- Cd-ZIF with CH₃ at the 2-position and N at the 4- and 5-positions of the linker: PBE-D3 bulk modulus K 7.54 GPa, largest cavity diameter (LCD) 12.4 Å